{"compound": "SbCl₃(OH)₂²⁻ (aq)", "system": "five-coordinate, distorted square pyramid, S = 0", "method": "B3LYP-D4/C-PCM with no outer waters", "d(O–H) of the most positively charged hydrogen [Å]": 0.972, "zero-point vibrational energy [kJ mol⁻¹]": 72.8, "number of atoms directly bonded to the antimony atom": 5}